AgPt3La4 [Pmm2]
functional: r²SCAN
crystallographic density D_x: 9.92 g/cm^3
energy relative to competing phases: 14 meV/atom
D(E_F): 0.79 per eV per atom

Fe7Ta6 [R-3m]
functional: r²SCAN
crystallographic density D_x: 13.21 g/cm^3
energy relative to competing phases: -4 meV/atom
cohesive energy: 6.28 eV/atom
D(E_F): 0.78 per eV per atom

BaAl4O7 [Pnma]
functional: r²SCAN
crystallographic density D_x: 3.66 g/cm^3
energy relative to competing phases: 40 meV/atom
cohesive energy: 6.31 eV/atom

NbScN2 [P63/mmc]
functional: r²SCAN
crystallographic density D_x: 6.38 g/cm^3
energy relative to competing phases: -107 meV/atom
cohesive energy: 6.88 eV/atom